Calculated properties

β-Ga2O3 (C2/m) with I on 5.56% of the O sites (3.2×10²¹ cm⁻³), periodic array of neutral dopants, site beside 3 Ga (1 of them tetrahedral), at the undoped r2SCAN lattice, no spin-orbit coupling | HSE06 on r2SCAN geometries (remark: this method missed its lab check) | optical effective mass along a (undoped host with as many electrons in rigid bands) 0.591 m_e | optical effective mass along b (undoped host with as many electrons in rigid bands) 0.556 m_e | optical effective mass normal to a and b (undoped host with as many electrons in rigid bands) 0.546 m_e
MgZnO₂, Pmc2₁ phase, with 6.25% of Mg replaced by Nb (1.3 × 10^21 cm^-3), non-SOC calculation, ordered alloy host at its undoped r2SCAN lattice constants, periodic neutral impurity array | LAK on r2SCAN geometries (remark: the same calculation in HSE06 missed its lab check) | optical effective mass along a (undoped host with as many electrons in rigid bands) 0.496 m_e | optical effective mass along b (undoped host with as many electrons in rigid bands) 0.514 m_e | optical effective mass along c (undoped host with as many electrons in rigid bands) 0.505 m_e